First-principles data

## hydroxylated α-Al2O3(0001) (15.3 bridging OH/nm²), Zr atom (bonded to 4 N, and to O of the surface) of intact adsorbed Zr(NMe2)4, coverage 0.73 × 10¹⁴ cm⁻²
PBEsol ΔSCF on r2SCAN+rVV10 geometries results
remark: its lab check passed, but had no case like this; its calibration, in a metal, may not carry over; less sure for a transition metal in a compound
core-level Zr 3d5/2 binding energy (from the vacuum level of the adsorbate-free surface, calibrated to one measured line): 184.50 eV

## hydroxylated monoclinic ZrO2(-111), with 4.5 bridging OH per nm², surface Zr atom (bonded to 6 O, and to Br of the adsorbate; 1.7 Å below the adsorbate-free surface's top heavy atom) beside reacted HBr (split into Br (on Zr) and H (on O)), coverage 0.75 per nm²
PBEsol ΔSCF on r2SCAN+rVV10 geometries results
remark: its lab check passed, but had no case like this; its calibration, in a metal, may not carry over; other products may be lower; less sure for a transition metal in a compound
core-level Zr 3d5/2 binding energy (from the vacuum level of the adsorbate-free surface, calibrated to one measured line): 185.87 eV

## Mo(110) surface with a 1/2 ML (2×1) oxygen overlayer in threefold sites, Zr atom (bonded to 3 N and 5 C, and to 2 O of the surface) of intact adsorbed ZrCp(NMe2)3, coverage 0.89 × 10¹⁴ cm⁻²
PBEsol ΔSCF on r2SCAN+rVV10 geometries results
remark: its lab check passed, but had no case like this; its calibration, in a metal, may not carry over; at best metastable, as a reacted form is lower; less sure for a transition metal in a compound
core-level Zr 3d5/2 binding energy (from the Fermi level, calibrated to one measured line): 180.75 eV

## bare Si(100), with buckled dimers (p(2×2)), Zr atom (bonded to 3 N and 5 C, and to Si of the surface) of intact adsorbed ZrCp(NMe2)3, coverage 0.85 per nm²
r2SCAN ΔSCF on r2SCAN+rVV10 geometries results
remark: its lab check passed, but had no case like this; partly dissociated, with a bond stretched by over 18%; its calibration, in a metal, may not carry over; less sure, as electrons probably drifted into a level that the hole pulls down; less sure for a transition metal in a compound
core-level Zr 3d5/2 binding energy (from the vacuum level of the adsorbate-free surface, calibrated to one measured line): 186.32 eV

## a-SiO2 (4.1 OH/nm²), Zr atom (in a molecule with no bond to the surface; bonded to 3 N and 5 C) of intact adsorbed ZrCp(NMe2)3, coverage 0.69 × 10¹⁴ cm⁻²
PBEsol ΔSCF on r2SCAN+rVV10 geometries results
remark: its lab check passed, but had no case like this; one small patch, and a learned potential made the glass; the surface is metastable, as it has a lower form; its calibration, in a metal, may not carry over; at best metastable, as a reacted form is lower; less sure for a transition metal in a compound
core-level Zr 3d5/2 binding energy (from the vacuum level of the adsorbate-free surface, calibrated to one measured line): 186.02 eV

## gaseous zirconium tetrafluoride (ZrF4), Zr atom (bonded to 4 F), free gas-phase molecule
PBEsol ΔSCF on r2SCAN+rVV10 geometries results
remark: its lab check passed, but lacked some of these elements; its calibration, in a metal, may not carry over; less sure for a transition metal in a compound
core-level Zr 3d5/2 binding energy (from the vacuum level, calibrated to one measured line): 190.30 eV

## adsorbate-free CoSi2(111) cut to expose an intact Si-Co-Si sandwich layer, Zr atom (bonded to 3 N and 5 C) of intact adsorbed ZrCp(NMe2)3, coverage 0.91 × 10¹⁴ cm⁻²
PBEsol ΔSCF on r2SCAN+rVV10 geometries results
remark: its lab check passed, but had no case like this; its calibration, in a metal, may not carry over; less sure for a transition metal in a compound
core-level Zr 3d5/2 binding energy (from the Fermi level, calibrated to one measured line): 180.87 eV